Relaxed structures from a DFT study of the reaction O-H* + Ga(NMe2)3 → O-Ga(NMe2)2* + HNMe2 (first ligand exchange) on hydroxylated rutile SnO2(110), with 4.7 terminal OH and 4.7 bridging OH per nm²

They can include metastable forms and reference structures, such as a clean host or a free molecule. Learned potentials proposed many of the starting structures, and made any amorphous part.

A slab (C6GaH42N3O108Sn48), relaxed in r2SCAN+rVV10 with the first 90 atoms held:
208
Lattice="11.7086 0 0 4.0184 10.9974 0 0 0 32.5" pbc="T T F"
H 0.828 0.143 6.004
H 3.453 1.976 6.006
H 6.062 3.806 6
H 8.692 5.643 6.003
H 11.317 7.475 6.007
H 13.927 9.304 6.001
O 2.922 1.295 6.444
O 5.537 3.125 6.444
O 8.164 4.962 6.444
O 10.786 6.794 6.445
O 13.402 8.622 6.445
O 4.319 10.459 6.444
H 6.565 1.755 6.693
H 9.187 3.588 6.692
H 11.807 5.422 6.694
H 2.718 7.256 6.695
H 5.341 9.089 6.694
H 7.963 10.921 6.693
O 7.095 1.01 7.107
O 9.716 2.843 7.107
O 12.337 4.676 7.109
O 3.249 6.51 7.108
O 5.871 8.343 7.108
O 8.492 10.176 7.108
O 9.669 0.12 8.24
O 12.29 1.953 8.241
O 3.202 3.786 8.242
O 5.824 5.619 8.24
O 8.445 7.452 8.241
O 11.066 9.284 8.242
Sn 2.659 1.777 8.392
Sn 5.279 3.61 8.392
Sn 7.901 5.443 8.391
Sn 10.522 7.275 8.392
Sn 13.143 9.109 8.392
Sn 4.056 10.942 8.392
Sn 8.5 1.793 8.464
Sn 11.122 3.626 8.466
Sn 2.034 5.459 8.466
Sn 4.655 7.292 8.465
Sn 7.277 9.125 8.466
Sn 9.898 10.958 8.466
O 4.719 1.633 8.638
O 7.339 3.466 8.635
O 9.961 5.299 8.638
O 12.582 7.132 8.639
O 3.494 8.965 8.635
O 6.116 10.798 8.637
O 7.262 0.776 9.745
O 9.883 2.609 9.745
O 12.504 4.442 9.746
O 3.417 6.274 9.745
O 6.038 8.107 9.745
O 8.659 9.94 9.746
O 11.658 0.071 10.449
O 2.571 1.904 10.45
O 5.192 3.738 10.449
O 7.813 5.571 10.449
O 10.434 7.403 10.45
O 13.055 9.236 10.45
Sn 1.314 0.911 11.747
O 5.114 1.058 11.712
Sn 3.936 2.744 11.747
O 7.735 2.891 11.712
Sn 6.556 4.577 11.747
O 10.356 4.724 11.713
Sn 9.178 6.41 11.747
O 12.977 6.557 11.713
Sn 11.799 8.243 11.747
O 3.89 8.39 11.713
Sn 14.42 10.076 11.748
O 6.511 10.223 11.714
Sn 7.173 0.905 11.802
Sn 9.794 2.737 11.802
Sn 12.415 4.57 11.802
Sn 3.328 6.403 11.802
Sn 5.949 8.236 11.802
Sn 8.57 10.069 11.803
O 9.226 0.759 11.857
O 11.847 2.592 11.857
O 2.76 4.425 11.858
O 5.381 6.258 11.858
O 8.002 8.091 11.858
O 10.623 9.924 11.857
O 2.657 1.782 13.054
O 5.278 3.615 13.054
O 7.899 5.448 13.054
O 10.52 7.281 13.055
O 13.141 9.114 13.055
O 4.054 10.947 13.054
O 7.116 0.975 13.848
O 9.742 2.814 13.847
O 12.359 4.645 13.845
O 3.282 6.467 13.843
O 5.907 8.302 13.846
O 8.531 10.133 13.852
O 9.642 0.165 15.035
O 12.263 2.002 15.033
O 8.421 7.495 15.048
Sn 11.698 0.018 15.099
Sn 2.601 1.846 15.11
Sn 8.466 1.844 15.148
Sn 5.226 3.681 15.095
O 3.169 3.826 15.058
Sn 7.852 5.517 15.098
Sn 13.704 5.511 15.14
O 5.797 5.663 15.05
Sn 4.626 7.346 15.144
Sn 10.474 7.352 15.1
Sn 13.099 9.188 15.11
O 11.043 9.331 15.068
Sn 5.84 0.012 15.168
O 4.66 1.695 15.186
O 7.287 3.532 15.193
Sn 11.087 3.677 15.157
O 9.911 5.365 15.191
O 12.532 7.201 15.194
O 3.447 9.023 15.174
Sn 7.247 9.177 15.152
O 6.069 10.857 15.177
O 7.213 0.853 16.445
O 3.355 6.361 16.433
O 9.83 2.684 16.45
O 12.448 4.535 16.451
O 5.987 8.193 16.453
O 8.59 10.011 16.473
O 11.631 0.125 17.129
O 5.132 3.801 17.145
O 2.499 1.931 17.175
O 7.768 5.655 17.155
O 10.391 7.476 17.16
O 13.054 9.306 17.177
O 5.064 1.125 18.206
O 7.691 2.961 18.265
O 10.298 4.787 18.278
O 12.942 6.627 18.302
O 3.866 8.44 18.324
Sn 3.889 2.779 18.421
Sn 6.525 4.613 18.413
Sn 9.151 6.459 18.437
Sn 11.781 8.307 18.426
O 6.456 10.238 18.413
Sn 1.246 0.938 18.497
Sn 7.115 0.985 18.499
Sn 9.754 2.797 18.509
Sn 12.362 4.649 18.509
Sn 3.284 6.46 18.469
Sn 5.908 8.28 18.507
Sn 8.528 10.149 18.54
Sn 14.428 10.156 18.483
O 9.169 0.808 18.647
O 11.824 2.664 18.649
O 5.355 6.273 18.582
O 10.605 9.964 18.647
O 2.731 4.466 18.657
O 7.977 8.127 18.724
O 2.709 1.74 19.811
O 5.302 3.578 19.782
O 7.92 5.408 19.797
O 10.57 7.242 19.79
O 13.167 9.078 19.819
O 4.025 10.988 19.763
H 3.289 0.995 20.186
H 5.836 2.824 20.184
H 8.449 4.659 20.2
H 11.103 6.491 20.194
H 13.687 8.338 20.22
O 6.802 1.441 20.45
O 8.39 10.777 20.449
O 9.479 3.268 20.469
O 12.085 5.108 20.468
O 3.141 6.928 20.456
H 4.727 7.626 20.641
O 5.567 8.153 20.58
H 6.133 0.808 20.771
H 8.911 2.597 20.876
H 11.5 4.441 20.857
H 2.751 6.211 20.972
H 8.095 10.11 21.163
H 4.509 10.506 21.234
H 8.121 7.37 21.492
H 5.374 5.913 22.017
H 9.536 8.229 22.105
H 2.09 0.897 22.305
C 8.492 7.976 22.32
Ga 5.865 8.768 22.342
N 4.655 10.368 22.272
H 14.688 9.1 22.443
H 14.312 10.844 22.42
H 12.13 1.46 22.482
N 7.696 9.202 22.455
C 1.128 0.673 22.762
C 15.005 10.083 22.786
C 5.285 6.071 23.094
H 8.47 7.363 23.234
H 4.44 5.463 23.448
N 5.067 7.472 23.402
H 9.221 10.233 23.464
H 6.195 5.663 23.567
C 8.165 9.971 23.602
H 7.608 10.903 23.702
H 1.232 0.652 23.847
H 15.01 10.085 23.876
H 8.086 9.417 24.549
C 5.023 7.699 24.83
H 4.895 8.762 25.056
H 4.177 7.165 25.287
H 5.934 7.36 25.355

A slab (C6GaH42N3O108Sn48), relaxed in r2SCAN+rVV10 with the first 90 atoms held:
208
Lattice="11.7086 0 0 4.0184 10.9974 0 0 0 32.5" pbc="T T F"
H 0.828 0.143 6.004
H 3.453 1.976 6.006
H 6.062 3.806 6
H 8.692 5.643 6.003
H 11.317 7.475 6.007
H 13.927 9.304 6.001
O 2.922 1.295 6.444
O 5.537 3.125 6.444
O 8.164 4.962 6.444
O 10.786 6.794 6.445
O 13.402 8.622 6.445
O 4.319 10.459 6.444
H 6.565 1.755 6.693
H 9.187 3.588 6.692
H 11.807 5.422 6.694
H 2.718 7.256 6.695
H 5.341 9.089 6.694
H 7.963 10.921 6.693
O 7.095 1.01 7.107
O 9.716 2.843 7.107
O 12.337 4.676 7.109
O 3.249 6.51 7.108
O 5.871 8.343 7.108
O 8.492 10.176 7.108
O 9.669 0.12 8.24
O 12.29 1.953 8.241
O 3.202 3.786 8.242
O 5.824 5.619 8.24
O 8.445 7.452 8.241
O 11.066 9.284 8.242
Sn 2.659 1.777 8.392
Sn 5.279 3.61 8.392
Sn 7.901 5.443 8.391
Sn 10.522 7.275 8.392
Sn 13.143 9.109 8.392
Sn 4.056 10.942 8.392
Sn 8.5 1.793 8.464
Sn 11.122 3.626 8.466
Sn 2.034 5.459 8.466
Sn 4.655 7.292 8.465
Sn 7.277 9.125 8.466
Sn 9.898 10.958 8.466
O 4.719 1.633 8.638
O 7.339 3.466 8.635
O 9.961 5.299 8.638
O 12.582 7.132 8.639
O 3.494 8.965 8.635
O 6.116 10.798 8.637
O 7.262 0.776 9.745
O 9.883 2.609 9.745
O 12.504 4.442 9.746
O 3.417 6.274 9.745
O 6.038 8.107 9.745
O 8.659 9.94 9.746
O 11.658 0.071 10.449
O 2.571 1.904 10.45
O 5.192 3.738 10.449
O 7.813 5.571 10.449
O 10.434 7.403 10.45
O 13.055 9.236 10.45
Sn 1.314 0.911 11.747
O 5.114 1.058 11.712
Sn 3.936 2.744 11.747
O 7.735 2.891 11.712
Sn 6.556 4.577 11.747
O 10.356 4.724 11.713
Sn 9.178 6.41 11.747
O 12.977 6.557 11.713
Sn 11.799 8.243 11.747
O 3.89 8.39 11.713
Sn 14.42 10.076 11.748
O 6.511 10.223 11.714
Sn 7.173 0.905 11.802
Sn 9.794 2.737 11.802
Sn 12.415 4.57 11.802
Sn 3.328 6.403 11.802
Sn 5.949 8.236 11.802
Sn 8.57 10.069 11.803
O 9.226 0.759 11.857
O 11.847 2.592 11.857
O 2.76 4.425 11.858
O 5.381 6.258 11.858
O 8.002 8.091 11.858
O 10.623 9.924 11.857
O 2.657 1.782 13.054
O 5.278 3.615 13.054
O 7.899 5.448 13.054
O 10.52 7.281 13.055
O 13.141 9.114 13.055
O 4.054 10.947 13.054
O 7.126 0.977 13.859
O 9.74 2.803 13.855
O 12.366 4.642 13.852
O 3.276 6.474 13.853
O 5.898 8.309 13.851
O 8.522 10.145 13.853
Sn 11.693 0.019 15.095
O 9.638 0.164 15.066
Sn 2.61 1.853 15.099
O 12.267 1.995 15.063
Sn 5.229 3.684 15.097
Sn 11.086 3.678 15.149
O 3.176 3.83 15.055
Sn 7.849 5.518 15.093
O 5.794 5.664 15.056
Sn 10.472 7.352 15.095
O 8.417 7.5 15.052
Sn 7.245 9.181 15.148
Sn 13.091 9.183 15.099
O 11.039 9.33 15.051
Sn 5.849 0.014 15.156
O 4.666 1.697 15.21
Sn 8.46 1.845 15.175
O 7.286 3.532 15.195
O 9.908 5.366 15.203
Sn 13.709 5.512 15.158
O 12.53 7.197 15.201
Sn 4.618 7.344 15.15
O 3.441 9.03 15.203
O 6.065 10.864 15.208
O 7.187 0.848 16.489
O 9.845 2.674 16.456
O 12.457 4.51 16.456
O 3.366 6.356 16.467
O 5.98 8.198 16.452
O 8.607 10.026 16.466
O 7.752 5.656 17.15
O 11.615 0.128 17.162
O 2.539 1.973 17.175
O 5.139 3.797 17.162
O 10.38 7.499 17.156
O 12.998 9.309 17.168
O 7.689 2.963 18.206
O 10.311 4.785 18.257
O 12.927 6.617 18.275
O 3.847 8.459 18.313
O 6.479 10.296 18.323
Sn 1.272 0.967 18.422
O 5.039 1.089 18.421
Sn 6.527 4.626 18.43
Sn 9.147 6.45 18.415
Sn 11.766 8.29 18.443
Sn 14.381 10.127 18.441
Sn 3.908 2.803 18.455
Sn 9.739 2.813 18.505
Sn 12.366 4.64 18.504
Sn 3.278 6.475 18.523
Sn 5.9 8.3 18.488
Sn 8.535 10.108 18.512
Sn 7.127 0.991 18.557
O 7.977 8.122 18.644
O 9.205 0.8 18.665
O 11.818 2.635 18.674
O 2.733 4.464 18.686
O 5.356 6.304 18.679
O 10.589 9.967 18.753
O 2.649 1.768 19.825
O 5.329 3.577 19.797
O 7.936 5.411 19.79
O 10.551 7.217 19.777
O 13.175 9.071 19.808
O 4.081 10.923 19.806
H 3.143 1.031 20.241
H 5.92 2.834 20.18
H 8.473 4.655 20.188
H 11.083 6.46 20.175
H 13.705 8.318 20.213
H 4.602 10.188 20.224
O 6.987 1.643 20.45
O 9.436 3.286 20.451
O 12.087 5.122 20.462
O 2.988 6.937 20.476
O 5.743 8.82 20.456
O 8.066 10.297 20.583
H 7.253 9.733 20.667
H 8.781 2.65 20.791
H 11.551 4.44 20.893
H 2.425 6.259 20.877
H 5.384 8.113 21.006
H 6.552 1.101 21.206
H 4.151 1.888 21.927
H 9.481 6.56 21.985
H 11.618 7.609 22
H 2.123 0.309 22.135
H 11.703 9.365 22.123
Ga 8.841 10.083 22.396
N 5.785 0.71 22.58
N 9.838 8.536 22.62
C 11.275 8.473 22.585
C 4.897 1.864 22.722
H 5.473 2.796 22.657
H 8.123 7.348 22.796
C 9.21 7.253 22.797
H 5.135 10.229 23.103
C 6.076 10.799 23.098
N 7.207 9.934 23.321
C 6.779 0.747 23.649
H 7.372 1.667 23.572
H 11.713 8.362 23.591
H 11.48 10.9 23.58
H 4.363 1.868 23.684
H 9.518 6.773 23.74
H 1.965 0.575 23.879
C 7.15 9.294 24.611
H 6.322 0.736 24.651
H 6.259 8.654 24.699
H 8.032 8.677 24.779
H 7.091 10.029 25.432

A slab (C6GaH42N3O108Sn48), relaxed in r2SCAN+rVV10 with the first 90 atoms held:
208
Lattice="11.7086 0 0 4.0184 10.9974 0 0 0 32.5" pbc="T T F"
H 0.828 0.143 6.003
H 3.453 1.976 6.006
H 6.062 3.806 6
H 8.692 5.643 6.003
H 11.317 7.475 6.007
H 13.927 9.304 6.001
O 2.922 1.295 6.444
O 5.537 3.125 6.444
O 8.164 4.962 6.444
O 10.786 6.794 6.445
O 13.402 8.622 6.445
O 4.319 10.459 6.444
H 6.565 1.755 6.693
H 9.187 3.588 6.692
H 11.807 5.422 6.694
H 2.718 7.256 6.695
H 5.341 9.089 6.694
H 7.963 10.921 6.693
O 7.095 1.01 7.107
O 9.716 2.843 7.107
O 12.337 4.676 7.109
O 3.249 6.51 7.108
O 5.871 8.343 7.108
O 8.492 10.176 7.108
O 9.669 0.12 8.24
O 12.29 1.953 8.241
O 3.202 3.786 8.242
O 5.824 5.618 8.24
O 8.445 7.452 8.241
O 11.066 9.284 8.242
Sn 2.659 1.777 8.392
Sn 5.279 3.61 8.392
Sn 7.901 5.443 8.391
Sn 10.522 7.275 8.392
Sn 13.143 9.109 8.392
Sn 4.056 10.942 8.392
Sn 8.5 1.793 8.464
Sn 11.122 3.626 8.466
Sn 2.034 5.459 8.466
Sn 4.655 7.292 8.465
Sn 7.277 9.125 8.466
Sn 9.898 10.958 8.466
O 4.719 1.633 8.638
O 7.339 3.466 8.635
O 9.961 5.299 8.638
O 12.582 7.132 8.638
O 3.494 8.965 8.635
O 6.116 10.798 8.637
O 7.262 0.776 9.745
O 9.883 2.609 9.745
O 12.504 4.442 9.746
O 3.417 6.274 9.746
O 6.038 8.107 9.745
O 8.659 9.94 9.746
O 11.658 0.071 10.449
O 5.192 3.738 10.449
O 7.813 5.57 10.449
O 2.571 1.904 10.45
O 10.434 7.403 10.45
O 13.056 9.236 10.45
Sn 1.314 0.911 11.747
O 5.114 1.058 11.712
Sn 3.936 2.744 11.747
O 7.735 2.891 11.712
Sn 6.556 4.577 11.747
O 10.356 4.724 11.713
Sn 9.178 6.41 11.747
O 12.977 6.557 11.713
Sn 11.799 8.243 11.747
O 3.89 8.39 11.713
Sn 14.42 10.076 11.748
O 6.511 10.223 11.714
Sn 7.173 0.904 11.802
Sn 9.794 2.737 11.802
Sn 12.415 4.57 11.802
Sn 3.328 6.403 11.802
Sn 5.949 8.236 11.802
Sn 8.57 10.069 11.802
O 9.226 0.759 11.857
O 11.847 2.592 11.857
O 2.76 4.425 11.858
O 5.381 6.258 11.858
O 8.002 8.091 11.858
O 10.623 9.924 11.857
O 2.657 1.782 13.054
O 5.278 3.615 13.054
O 7.899 5.448 13.054
O 10.52 7.28 13.054
O 13.141 9.114 13.054
O 4.054 10.947 13.054
O 7.119 0.97 13.855
O 9.745 2.809 13.852
O 12.363 4.641 13.853
O 3.277 6.477 13.851
O 5.901 8.312 13.853
O 8.523 10.142 13.86
Sn 11.698 0.02 15.099
O 9.646 0.162 15.063
Sn 8.465 1.845 15.149
Sn 2.608 1.851 15.097
O 12.263 1.998 15.055
Sn 5.228 3.685 15.093
O 3.173 3.831 15.056
Sn 7.851 5.519 15.095
Sn 13.706 5.511 15.15
O 5.796 5.667 15.052
Sn 4.624 7.348 15.148
Sn 10.47 7.35 15.098
O 8.418 7.498 15.051
Sn 13.091 9.183 15.095
O 11.035 9.328 15.065
Sn 5.839 0.012 15.175
O 4.665 1.699 15.195
O 7.288 3.533 15.203
Sn 11.088 3.679 15.158
O 9.909 5.364 15.201
O 12.528 7.197 15.203
O 3.444 9.031 15.207
Sn 7.246 9.179 15.156
O 6.064 10.862 15.21
O 7.224 0.842 16.456
O 9.837 2.677 16.456
O 12.454 4.523 16.467
O 3.359 6.365 16.452
O 5.986 8.193 16.466
O 8.584 10.012 16.489
O 5.131 3.823 17.149
O 11.626 0.14 17.175
O 2.518 1.964 17.162
O 7.759 5.665 17.156
O 10.377 7.476 17.167
O 13.013 9.293 17.162
O 5.068 1.13 18.205
O 7.69 2.952 18.257
O 10.306 4.784 18.275
O 12.935 6.626 18.313
O 3.858 8.463 18.322
Sn 3.907 2.793 18.429
Sn 6.526 4.617 18.415
Sn 9.145 6.457 18.442
Sn 11.76 8.294 18.441
Sn 14.378 10.132 18.422
O 6.436 10.254 18.421
Sn 1.287 0.97 18.454
Sn 7.118 0.98 18.505
Sn 9.745 2.807 18.504
Sn 12.365 4.642 18.522
Sn 3.279 6.467 18.488
Sn 5.913 8.276 18.513
O 5.356 6.289 18.643
Sn 8.525 10.155 18.556
O 9.197 0.802 18.675
O 11.821 2.632 18.686
O 2.735 4.471 18.679
O 10.602 9.964 18.664
O 7.968 8.134 18.753
O 2.707 1.745 19.797
O 5.315 3.578 19.789
O 7.93 5.385 19.776
O 10.554 7.238 19.808
O 13.168 9.091 19.806
O 4.046 10.933 19.825
H 3.297 1.002 20.181
H 5.852 2.821 20.188
H 8.461 4.628 20.175
H 11.084 6.484 20.212
H 13.689 8.355 20.224
H 4.541 10.196 20.242
O 8.387 10.806 20.45
O 6.814 1.453 20.451
O 9.467 3.289 20.462
O 12.073 5.104 20.475
O 3.123 6.989 20.456
O 5.445 8.464 20.582
H 4.631 7.9 20.666
H 6.158 0.817 20.79
H 8.933 2.607 20.893
H 11.508 4.426 20.876
H 2.769 6.282 21.009
H 7.952 10.263 21.203
H 1.53 0.052 21.934
H 6.848 4.724 21.983
H 8.991 5.763 22.007
H 9.081 7.519 22.117
H 3.514 9.462 22.126
Ga 6.219 8.249 22.395
C 8.65 6.632 22.585
N 7.213 6.699 22.618
N 7.185 9.871 22.579
C 2.282 0.03 22.724
H 2.859 0.96 22.651
C 6.581 5.418 22.795
H 5.494 5.517 22.795
H 14.222 8.41 23.128
C 3.459 8.972 23.099
N 4.586 8.101 23.32
H 9.086 6.527 23.593
H 8.862 9.059 23.574
C 8.183 9.907 23.645
H 8.781 10.824 23.562
H 1.756 0.039 23.69
H 6.887 4.938 23.738
H 15.093 9.76 23.867
C 4.537 7.478 24.619
H 7.73 9.9 24.648
H 3.638 6.853 24.727
H 5.413 6.849 24.782
H 4.503 8.223 25.432

A slab (C4GaH35N2O108Sn48), relaxed in r2SCAN+rVV10 with the first 90 atoms held:
198
Lattice="11.7086 0 0 4.0184 10.9974 0 0 0 32.5" pbc="T T F"
H 0.828 0.143 6.004
H 3.453 1.976 6.006
H 6.062 3.806 6
H 8.692 5.643 6.003
H 11.317 7.475 6.007
H 13.927 9.304 6.001
O 2.922 1.295 6.444
O 5.537 3.125 6.444
O 8.164 4.962 6.444
O 10.786 6.794 6.445
O 13.402 8.622 6.445
O 4.319 10.459 6.444
H 6.565 1.755 6.693
H 9.187 3.588 6.692
H 11.807 5.422 6.694
H 2.718 7.256 6.695
H 5.341 9.089 6.694
H 7.963 10.921 6.693
O 7.095 1.01 7.107
O 9.716 2.843 7.107
O 12.337 4.676 7.109
O 3.249 6.51 7.108
O 5.871 8.343 7.108
O 8.492 10.176 7.108
O 9.669 0.12 8.24
O 12.29 1.953 8.241
O 3.202 3.786 8.242
O 5.824 5.619 8.24
O 8.445 7.452 8.241
O 11.066 9.284 8.242
Sn 2.659 1.777 8.392
Sn 5.279 3.61 8.392
Sn 7.901 5.443 8.391
Sn 10.522 7.275 8.392
Sn 13.143 9.109 8.392
Sn 4.056 10.942 8.392
Sn 8.5 1.793 8.464
Sn 11.122 3.626 8.466
Sn 2.034 5.459 8.466
Sn 4.655 7.292 8.465
Sn 7.277 9.125 8.466
Sn 9.898 10.958 8.466
O 4.719 1.633 8.638
O 7.339 3.466 8.635
O 9.961 5.299 8.638
O 12.582 7.132 8.639
O 3.494 8.965 8.635
O 6.116 10.798 8.637
O 7.262 0.776 9.745
O 9.883 2.609 9.745
O 12.504 4.442 9.746
O 3.417 6.274 9.745
O 6.038 8.107 9.745
O 8.659 9.94 9.746
O 11.658 0.071 10.449
O 2.571 1.904 10.45
O 5.192 3.738 10.449
O 7.813 5.571 10.449
O 10.434 7.403 10.45
O 13.055 9.236 10.45
Sn 1.314 0.911 11.747
O 5.114 1.058 11.712
Sn 3.936 2.744 11.747
O 7.735 2.891 11.712
Sn 6.556 4.577 11.747
O 10.356 4.724 11.713
Sn 9.178 6.41 11.747
O 12.977 6.557 11.713
Sn 11.799 8.243 11.747
O 3.89 8.39 11.713
Sn 14.42 10.076 11.748
O 6.511 10.223 11.714
Sn 7.173 0.905 11.802
Sn 9.794 2.737 11.802
Sn 12.415 4.57 11.802
Sn 3.328 6.403 11.802
Sn 5.949 8.236 11.802
Sn 8.57 10.069 11.803
O 9.226 0.759 11.857
O 11.847 2.592 11.857
O 2.76 4.425 11.858
O 5.381 6.258 11.858
O 8.002 8.091 11.858
O 10.623 9.924 11.857
O 2.657 1.782 13.054
O 5.278 3.615 13.054
O 7.899 5.448 13.054
O 10.52 7.281 13.055
O 13.141 9.114 13.055
O 4.054 10.947 13.054
O 7.119 0.977 13.847
O 9.746 2.813 13.845
O 12.374 4.63 13.849
O 3.283 6.459 13.849
O 5.905 8.296 13.843
O 8.523 10.146 13.847
O 9.644 0.167 15.038
O 11.031 9.33 15.039
Sn 11.692 0.013 15.105
Sn 2.605 1.845 15.103
Sn 8.468 1.845 15.148
O 12.262 1.993 15.06
Sn 5.23 3.682 15.099
O 3.174 3.824 15.064
Sn 7.857 5.518 15.098
O 5.8 5.664 15.057
Sn 4.618 7.34 15.148
Sn 10.48 7.352 15.116
O 8.425 7.5 15.058
Sn 7.246 9.178 15.132
Sn 13.092 9.18 15.095
Sn 5.843 0.011 15.163
O 4.664 1.695 15.189
O 7.29 3.534 15.189
Sn 11.091 3.68 15.155
O 9.915 5.368 15.189
Sn 13.709 5.509 15.161
O 12.532 7.189 15.169
O 3.449 9.024 15.167
O 6.061 10.857 15.188
O 7.204 0.861 16.447
O 9.829 2.694 16.443
O 5.986 8.206 16.437
O 12.451 4.525 16.461
O 3.359 6.364 16.461
O 8.569 10.03 16.462
O 13.025 9.271 17.115
O 11.616 0.092 17.166
O 2.52 1.922 17.168
O 5.145 3.797 17.151
O 7.788 5.649 17.154
O 10.428 7.479 17.186
O 5.061 1.121 18.272
O 7.683 2.953 18.271
O 10.313 4.782 18.277
O 12.957 6.603 18.349
O 3.874 8.438 18.34
Sn 3.901 2.781 18.426
Sn 6.54 4.616 18.416
Sn 9.171 6.464 18.435
O 6.444 10.246 18.45
Sn 1.248 0.945 18.451
Sn 7.131 0.964 18.504
Sn 9.746 2.811 18.498
Sn 12.374 4.636 18.525
Sn 3.287 6.467 18.524
Sn 5.916 8.269 18.47
Sn 11.818 8.315 18.506
Sn 8.531 10.14 18.521
Sn 14.346 10.104 18.454
O 9.195 0.832 18.618
O 5.392 6.287 18.585
O 10.58 9.967 18.612
O 11.819 2.633 18.654
O 2.739 4.445 18.65
O 7.972 8.128 18.7
O 13.139 9.158 19.749
O 2.67 1.753 19.801
O 5.311 3.579 19.789
O 7.936 5.412 19.791
O 10.549 7.233 19.823
O 4.035 10.944 19.793
H 5.844 2.834 20.193
H 8.465 4.67 20.202
H 11.074 6.487 20.232
H 3.177 1.03 20.255
O 6.87 1.424 20.465
O 9.481 3.25 20.468
O 12.08 5.038 20.488
O 3.381 6.686 20.531
O 8.412 10.652 20.483
O 5.53 8.38 20.589
H 4.913 7.615 20.727
H 6.259 0.767 20.835
H 8.869 2.602 20.848
H 11.483 4.369 20.852
H 2.975 5.922 20.958
H 8.024 9.955 21.022
H 14.101 8.866 21.245
Ga 4.667 9.944 21.208
H 9.637 0.133 21.529
H 0.718 1.702 21.972
N 14.641 9.329 22.004
C 13.856 10.519 22.406
N 5.725 10.886 22.354
C 1.42 1.267 22.688
H 2.332 1.879 22.656
H 3.692 7.539 22.804
H 12.905 10.207 22.842
H 6.845 9.221 22.965
H 10.402 0.098 23.141
C 3.139 8.413 23.14
H 7.631 10.786 23.241
C 6.665 10.26 23.253
H 13.886 8.091 23.545
H 0.99 1.371 23.698
H 3.7 8.93 23.919
H 6.314 10.259 24.299
